Simulation summary

We ran r²SCAN on MnAgAuZn (F-43m) and found that its absolute value of the spin moment μS at the Mn site (SOC included) is 4.18 Bohr magnetons and its total spin magnetic moment with spin-orbit coupling is 4.26 μB per formula unit. When NaTl2CuF8 (P-1) is calculated with r2SCAN+U, the absolute value of the spin moment μS at the Cu site (SOC included) is 0.75 Bohr magnetons. We ran r²SCAN on Ce2SnO2 (I4/mmm) and found that its absolute value of the spin moment μS at the Ce site (SOC included) is 0.71 Bohr magnetons. When LiCrSnCl6 (P-31c) is calculated with r2SCAN+U, the absolute value of the spin moment μS at the Cr site (SOC included) is 2.76 Bohr magnetons. When RbAcVS4 (P2_1/m) is calculated with r2SCAN+rVV10, the absolute value of the spin moment μS at the V site (SOC included) is 0.82 Bohr magnetons. We ran r²SCAN on Co3Ni4Pt4 (Immm) and found that its absolute value of the spin moment μS at the Co site (SOC included) is 2.10 Bohr magnetons, its absolute value of the spin moment μS at the Ni site (SOC included) is 0.84 Bohr magnetons, its absolute value of the spin moment μS at the Pt site (SOC included) is 0.37 Bohr magnetons and its total spin magnetic moment with spin-orbit coupling is 10.42 μB per formula unit. We ran r²SCAN on CeMgPt (P-62m) and found that its absolute value of the spin moment μS at the Ce site (SOC included) is 0.97 Bohr magnetons and its total spin magnetic moment with spin-orbit coupling is 1.17 μB per formula unit. When Sr2PtSbO6 (C2/m) is calculated with r²SCAN, the absolute value of the spin moment μS at the Pt site (SOC included) is 0.34 Bohr magnetons.